Simulation summary

AgInSn (P42/mmc) by r2SCAN+D3(BJ)+SOC => theoretical bandgap energy 0.0 eV